## gas-phase reaction MgCl(NHMe) → MgCl + NHMe
a collision-limit estimate on ωB97M(2)//PBE0-D3(BJ) results
remark: not checked against measurements
upper bound on log10(k∞/s⁻¹) at 200 °C: -15.1
upper bound on log10(k∞/s⁻¹) at 300 °C: -9.4
upper bound on log10(k∞/s⁻¹) at 400 °C: -5.3

## gas-phase reaction SnMe3(OEt) → SnMe3 + OEt
a collision-limit estimate on CCSD(T)//PBE0-D3(BJ) results
remark: not checked against measurements
upper bound on log10(k∞/s⁻¹) at 200 °C: -19.6
upper bound on log10(k∞/s⁻¹) at 300 °C: -12.7
upper bound on log10(k∞/s⁻¹) at 400 °C: -7.9

## gas-phase reaction GeH3(NHtBu) → GeH3 + NHtBu
a collision-limit estimate on ωB97M(2)//PBE0-D3(BJ) results
remark: not checked against measurements
upper bound on log10(k∞/s⁻¹) at 200 °C: -17.6
upper bound on log10(k∞/s⁻¹) at 300 °C: -11.3
upper bound on log10(k∞/s⁻¹) at 400 °C: -6.8

## gas-phase reaction SnCl3(OSiH3) → SnCl3 + OSiH3
a collision-limit estimate on ωB97M-V//PBE0-D3(BJ) results
remark: not checked against measurements
upper bound on log10(k∞/s⁻¹) at 200 °C: -22.2
upper bound on log10(k∞/s⁻¹) at 300 °C: -15.1
upper bound on log10(k∞/s⁻¹) at 400 °C: -10.0

## the gas-phase reaction Sn(thd)2 → Sn(thd) + thd, thd: 2,2,6,6-tetramethyl-3,5-heptanedionato
a collision-limit estimate on PBE0-D3(BJ) results
remark: not checked against measurements
upper bound on log10(k∞/s⁻¹) at 200 °C: -17.5
upper bound on log10(k∞/s⁻¹) at 300 °C: -10.6
upper bound on log10(k∞/s⁻¹) at 400 °C: -5.8

## gas-phase reaction SiH3(OSiMe3) → SiH3 + OSiMe3
a collision-limit estimate on ωB97M-V//PBE0-D3(BJ) results
remark: not checked against measurements
upper bound on log10(k∞/s⁻¹) at 200 °C: -40.7
upper bound on log10(k∞/s⁻¹) at 300 °C: -30.3
upper bound on log10(k∞/s⁻¹) at 400 °C: -23.0

## gas-phase reaction Pt(PF3)2 → Pt(PF3) + PF3
a collision-limit estimate on r²SCAN-D4//PBE0-D3(BJ) results
remark: not checked against measurements
upper bound on log10(k∞/s⁻¹) at 200 °C: -3.5
upper bound on log10(k∞/s⁻¹) at 300 °C: 0.2
upper bound on log10(k∞/s⁻¹) at 400 °C: 2.8

## gas-phase reaction ScCp2(OH) → ScCp2 + OH
a collision-limit estimate on ωB97M-V//PBE0-D3(BJ) results
remark: not checked against measurements
upper bound on log10(k∞/s⁻¹) at 200 °C: -35.1
upper bound on log10(k∞/s⁻¹) at 300 °C: -25.9
upper bound on log10(k∞/s⁻¹) at 400 °C: -19.5

## the gas-phase reaction Zr(SiH3)Cl3 → Zr(SiH3)Cl2 + Cl
a collision-limit estimate on ωB97M(2)//PBE0-D3(BJ) results
remark: not checked against measurements
upper bound on log10(k∞/s⁻¹) at 200 °C: -37.2
upper bound on log10(k∞/s⁻¹) at 300 °C: -27.7
upper bound on log10(k∞/s⁻¹) at 400 °C: -20.9

## the gas-phase reaction GaBr3(NH3) → GaBr3 + NH3
a collision-limit estimate on CCSD(T)//PBE0-D3(BJ) results
remark: not checked against measurements
upper bound on log10(k∞/s⁻¹) at 200 °C: 3.8
upper bound on log10(k∞/s⁻¹) at 300 °C: 6.1
upper bound on log10(k∞/s⁻¹) at 400 °C: 7.7

## gas-phase reaction GeMe3(NHiPr) → GeMe3 + NHiPr
a collision-limit estimate on ωB97M-V//PBE0-D3(BJ) results
remark: not checked against measurements
upper bound on log10(k∞/s⁻¹) at 200 °C: -18.1
upper bound on log10(k∞/s⁻¹) at 300 °C: -11.5
upper bound on log10(k∞/s⁻¹) at 400 °C: -6.8

## the gas-phase reaction SiH2(py) → SiH2 + pyridine, py: pyridine
a collision-limit estimate on ωB97M-V//PBE0-D3(BJ) results
remark: not checked against measurements
upper bound on log10(k∞/s⁻¹) at 200 °C: 3.9
upper bound on log10(k∞/s⁻¹) at 300 °C: 6.3
upper bound on log10(k∞/s⁻¹) at 400 °C: 7.9

## the gas-phase reaction MnCp(CO)2(thf) → MnCp(CO)(thf) + CO, thf: tetrahydrofuran
a collision-limit estimate on PBE0-D3(BJ) results
remark: not checked against measurements; a ground state's spin is unsure
upper bound on log10(k∞/s⁻¹) at 200 °C: 6.4
upper bound on log10(k∞/s⁻¹) at 300 °C: 8.9
upper bound on log10(k∞/s⁻¹) at 400 °C: 10.6

## the gas-phase reaction [Ta(OH)5]2 → 2 Ta(OH)5
a collision-limit estimate on r²SCAN-D4//PBE0-D3(BJ) results
remark: not checked against measurements
upper bound on log10(k∞/s⁻¹) at 200 °C: 5.9
upper bound on log10(k∞/s⁻¹) at 300 °C: 8.6
upper bound on log10(k∞/s⁻¹) at 400 °C: 10.5

## gas-phase reaction Ti(NMe2)3(OEt) → Ti(NMe2)3 + OEt
a collision-limit estimate on PBE0-D3(BJ) results
remark: not checked against measurements
upper bound on log10(k∞/s⁻¹) at 200 °C: -26.5
upper bound on log10(k∞/s⁻¹) at 300 °C: -18.4
upper bound on log10(k∞/s⁻¹) at 400 °C: -12.8

## gas-phase reaction CI3 → CI2 + I
a collision-limit estimate on ωB97M-V//PBE0-D3(BJ) results
remark: not checked against measurements
upper bound on log10(k∞/s⁻¹) at 200 °C: -3.8
upper bound on log10(k∞/s⁻¹) at 300 °C: -0.3
upper bound on log10(k∞/s⁻¹) at 400 °C: 2.2